Simulation summary

compound  space group  functional  intraband plasma frequency [eV]  v_F,rms [×10⁵ m/s]  ρ_0 × λ [×10⁻¹⁶ Ω m²]  plasma frequency along the direction where it is lowest [eV]  ω_p,max [eV]  best-axis ρλ [×10⁻¹⁶ Ω m²]
Ba2PtGaN  P21/m, monoclinic  r²SCAN+rVV10  2.50  4.86  42.6  0.92  4.02  17.9
Ti2Mn3Ga  P63/mmc  r²SCAN  1.80  1.46  25.3  1.57  1.90  23.5